According to SevenNet-0 (machine-learned potential), Ge$_{2}$Mg$_{2}$STe$_{3}$ (P4/mmm) has a lowest q = 0 optical phonon frequency ν$_{opt}$ (minus sign if imaginary) of -155.2 cm^-1.